AlMe2(OiPr) adsorbed on bare Al(111), adsorbed without dissociation, 0.91/nm² by r2SCAN+rVV10 -> closest bonding distance of adsorbate O to surface Al 1.87 Å, largest change in Al–O bond distance upon adsorption 0.149 Å, largest change in C–O bond distance upon adsorption 0.043 Å, largest change in Al–C bond distance upon adsorption 0.034 Å
OH adsorbed on Al/Co-terminated CoAl(110) precovered with 6.6 AlCl per nm², 0.91 nm² cell by rev-vdW-DF2 -> shortest interfacial O–Al bond, adsorbate O to surface Al 1.99 Å, shortest interfacial O–Co bond, adsorbate O to surface Co 2.02 Å, O–H bond distance in the adsorbate 0.98 Å
Ru(tmm)(CO)3 adsorbed on Al-terminated RuAl(100) precovered with 6.2 CH3 per nm², 1.61 nm² cell, tmm: trimethylenemethane by rev-vdW-DF2 -> shortest interfacial O–Al bond, adsorbate O to surface Al 2.05 Å, longest ruthenium-carbon bond length in the adsorbate 2.26 Å, d(C–C) in the adsorbate 1.43 Å, longest carbon-oxygen bond length in the adsorbate 1.18 Å